Calculations on Th2NAsO in No. 1 with HISS (remark: doubtful: it includes the strain energy of another functional's geometry) yield a total energy with respect to the P3m1-ordered phase of -0.616 meV per atom. With OFR2, we obtain for AgAuCu3In in No. 164 (P-3m1 atomic arrangement with 0% mixed pairs) (remark: doubtful: it includes the strain energy of another functional's geometry) a total energy with respect to the P3m1-ordered phase of 24.32 meV per atom. Calculations on TiAlN2 in Pmma with r²SCAN-L (remark: doubtful: it includes the strain energy of another functional's geometry) yield a total energy with respect to the P3m1-ordered phase of -40.67 meV per atom.